Simulation summary

r2SCAN+rVV10 with HSE06 band edges gives Ge(111) (Fd3̄m) on a MgAl₂C₂(0001) (P3̄m1) substrate a valence offset (film less substrate) of 0.848 eV and a conduction offset (film less substrate) of -1.01 eV. r2SCAN+rVV10 with HSE06 band edges predicts that MgO(100) (Fm3̄m) on a CuCl(110) (F4̄3m) substrate has a valence offset (film less substrate) of -0.380 eV and a conduction offset (film less substrate) of 3.95 eV.